| crystal | space group | theory | volume per atom [Å^3/atom] |
|---|---|---|---|
| orthorhombic Mn₂FeNi | Pmm2, No. 25 | r2SCAN-L | 10.4 |
| BaPdAlGa | R3m | r2SCAN+SOC | 25.4 |